Simulation summary

A Zn atom (bonded to 4 O; 3.93 Å from the defect) at an O vacancy (charge +2; the missing O was bonded to 3 In; nearest metals In at 2.2 Å, In at 2.3 Å, In at 2.4 Å, Zn at 2.8 Å and Ga at 3.4 Å) in InGaZnO4 quenched into the amorphous state at 3 K ps⁻¹ was studied in r2SCAN meta-GGA (remark: such values missed their lab check; a learned potential made the glass; includes a lasting rearrangement of the glass), where its C_Q(⁶⁷Zn) equals 25.5 MHz and its asymmetry parameter of the nuclear quadrupole interaction equals 0.47.
A Zn atom (bonded to 4 O; to 5 O without the defect; 2.53 Å from the defect) at an O vacancy holding one H (charge +1; as H on metal; the missing O was bonded to 1 In, 1 Ga and 1 Zn; nearest metals Ga at 1.8 Å, In at 2.1 Å, Zn at 2.5 Å, Ga at 2.8 Å and Zn at 3.4 Å) in amorphous In-Ga-Zn oxide (In:Ga:Zn = 1:2:1) was studied in HSE06 on r2SCAN geometries (remark: such values missed their lab check; a learned potential made the glass), where its C_Q(⁶⁷Zn) equals -30.8 MHz.
A Zn atom (neighbours O at 1.88, 1.93 and 2.00 Å; nearest metal In at 3.00 Å; 2.36 Å from the defect) at an O vacancy (charge +2; the missing O was bonded to 2 In and 2 Zn; nearest metals In at 2.2 Å, In at 2.3 Å, Zn at 2.4 Å, Zn at 2.8 Å and Zn at 3.0 Å) in amorphous multicomponent oxide with In, Ga and Zn cations in a mole ratio of 3:1:1 was studied in LAK on r2SCAN geometries (remark: such values missed their lab check; a learned potential made the glass), where its C_Q(⁶⁷Zn) equals 48.0 MHz and its asymmetry parameter of the nuclear quadrupole interaction equals 0.63.
Within LAK on r2SCAN geometries, a Zn atom (bonded to 4 O; 3.77 Å from the defect) at an O vacancy holding one H (charge +1; as H on metal; the missing O was bonded to 4 Zn; nearest metals Zn at 1.9 Å, Zn at 2.1 Å, Zn at 2.4 Å, Zn at 2.8 Å and Zn at 2.9 Å) in amorphous multicomponent oxide with In, Ga and Zn cations in a mole ratio of 1:1:4 (remark: such values missed their lab check; a learned potential made the glass) is found to have a C_Q(⁶⁷Zn) of 21.7 MHz.
Within HSE06 on r2SCAN geometries, a Zn atom (bonded to 3 O; to 4 O without the defect; 1.62 Å from the defect) at an O vacancy (charge 0; the missing O was bonded to 1 Ga and 3 Zn; nearest metals Ga at 1.6 Å, Zn at 1.6 Å, Zn at 1.9 Å, Zn at 2.5 Å and Zn at 3.3 Å) in amorphous multicomponent oxide with In, Ga and Zn cations in a mole ratio of 1:3:6 (remark: such values missed their lab check; a learned potential made the glass) is found to have a C_Q(⁶⁷Zn) of 15.2 MHz.
A Zn atom (bonded to 4 O; 3.90 Å from the defect) at an O vacancy holding two H (charge +2; as one H on metal and a hydroxyl; the missing O was bonded to 1 In, 1 Ga and 2 Zn; nearest metals In at 1.8 Å, Zn at 2.0 Å, Zn at 2.2 Å, Ga at 2.4 Å and Zn at 3.6 Å) in amorphous multicomponent oxide with In, Ga and Zn cations in a mole ratio of 2:1:1 was studied in LAK on r2SCAN geometries (remark: such values missed their lab check; a learned potential made the glass; the sign means little, as η is near 1), where its C_Q(⁶⁷Zn) equals -21.6 MHz.
Within r2SCAN meta-GGA, a Zn atom (bonded to 4 O; 3.92 Å from the defect) at an O vacancy (charge +2; the missing O was bonded to 4 In; nearest metals In at 1.8 Å, In at 2.2 Å, In at 2.2 Å, In at 2.8 Å and In at 3.6 Å) in amorphous multicomponent oxide with In, Ga and Zn cations in a mole ratio of 5:1:6 (remark: such values missed their lab check; a learned potential made the glass; includes a lasting rearrangement of the glass) is found to have a C_Q(⁶⁷Zn) of -24.2 MHz and an asymmetry parameter of the nuclear quadrupole interaction of 0.38.
A Zn atom (bonded to 5 O; 2.42 Å from the defect) at interstitial H (charge +1; as a hydroxyl; nearest metals Zn at 2.4 Å, Zn at 2.4 Å, Zn at 2.6 Å, Zn at 2.7 Å and Zn at 2.7 Å) in In-Zn-O in the amorphous phase (In:Zn at. ratio 1:5) was studied in HSE06 on r2SCAN geometries (remark: such values missed their lab check; a learned potential made the glass), where its C_Q(⁶⁷Zn) equals -12.9 MHz.
A Zn atom (bonded to 4 O; 2.86 Å from the defect) at an O vacancy holding two H (charge 0; as two H on metals; the missing O was bonded to 2 Ga and 1 Zn; nearest metals Ga at 1.7 Å, Zn at 1.9 Å, Ga at 2.9 Å, Zn at 3.4 Å and Zn at 3.6 Å) in amorphous Ga-Zn oxide (Ga:Zn = 1:5) was studied in HSE06 on r2SCAN geometries (remark: such values missed their lab check; a learned potential made the glass; includes a lasting rearrangement of the glass), where its C_Q(⁶⁷Zn) equals 19.4 MHz.
A Zn atom (bonded to 4 O at 1.93 to 2.08 Å) in amorphous In-Zn oxide (In:Zn = 1:3) (defect-free, quenched sample 3) was studied in r2SCAN meta-GGA (remark: such values missed their lab check; a learned potential made the glass), where its C_Q(⁶⁷Zn) equals 17.5 MHz and its asymmetry parameter of the nuclear quadrupole interaction equals 0.72.
A Zn atom (bonded to 4 O; 3.90 Å from the defect) at an O vacancy (charge 0; the missing O was bonded to 1 Ga and 3 Zn; nearest metals Ga at 1.4 Å, Zn at 1.7 Å, Zn at 2.0 Å, Zn at 2.2 Å and In at 2.9 Å) in amorphous multicomponent oxide with In, Ga and Zn cations in a mole ratio of 1:1:2 was studied in r2SCAN meta-GGA (remark: such values missed their lab check; a learned potential made the glass; the sign means little, as η is near 1), where its C_Q(⁶⁷Zn) equals -20.5 MHz and its asymmetry parameter of the nuclear quadrupole interaction equals 0.93.
A Zn atom (bonded to 4 O at 1.93 to 2.05 Å) in amorphous multicomponent oxide with In, Ga and Zn cations in a mole ratio of 4:2:3 (pristine structure from quench run 1) was studied in LAK on r2SCAN geometries (remark: such values missed their lab check; a learned potential made the glass), where its C_Q(⁶⁷Zn) equals -17.7 MHz.
A Zn atom (bonded to 4 O; 3.41 Å from the defect) at an O vacancy (charge +2; the missing O was bonded to 3 In and 1 Zn; nearest metals Zn at 2.1 Å, In at 2.2 Å, In at 2.5 Å, In at 2.7 Å and Zn at 3.4 Å) in In-Zn-O in the amorphous phase (In:Zn at. ratio 1:1) was studied in HSE06 on r2SCAN geometries (remark: such values missed their lab check; a learned potential made the glass), where its C_Q(⁶⁷Zn) equals 15.2 MHz.